First-principles data

Compound, Space group, System, Method, Calculated band gap [eV]
cubic caesium lead bromide, Pm-3m, +3% [110] uniaxial strain, HSE06+D3(BJ), 2.03